Simulation summary

| formula | method | remark | binding energy at the most stable site, relative to the free atom (positive = bound) [eV] | penetration transition-state energy vs. free atom [eV] | energy relative to an adatom on the pristine sheet at its deepest site [eV] | ΔETS for passing through the sheet (ref. adatom on pristine sheet) [eV] |
|---|---|---|---|---|---|---|
| one Sb atom on suspended single-layer 1H-MoSe2 with one O substituting for Se on the upper side | rev-vdW-DF2 on r2SCAN+rVV10 geometries | the same calculation in r2SCAN+rVV10 missed its lab check | 0.50 | 3.77 | -0.15 | 4.12 |